crystal; space group; system; functional; total magnetic moment per atom [μ_B/atom]; experiment
(100) Fe3Pt4Ni2 surface; #12; film thickness 15.7 Å; hybrid DFT (HSE06); 1.49; -
TlNiO3; #62; -; DFT (PBEsol); 0.01; -
MnS2; R-3m; sheet, 4 layers; hybrid DFT (HSE06); 1.00; -
LiErNiSn; #216; -; DFT (PBEsol); 0.71; -
FePt4Pd; #123; -; DFT (LDA); 0.55; -
V2CrCo; #123; -; DFT (LDA); 0.00; -
Nb4CrN5; I4/m; (001) surface, 4.3 Å film; DFT (PBEsol); 0.30; -
Eu2CN2Cl2; C2/m; -; TASK; 2.00; -
(10-11) CoCu surface; #166; film thickness 6.4 Å; DFT (r2SCAN); 0.91; -
(001) ZrCoGe surface; #129; film thickness 6.4 Å; TM; 0.31; -
Fe3Ge; Pm-3m; -; DFT (PBEsol); 1.57; saturation moment per atom = 1.65 μB (cubic)
(001) MoFe4 surface; #139; film thickness 14.5 Å; WC; 1.93; -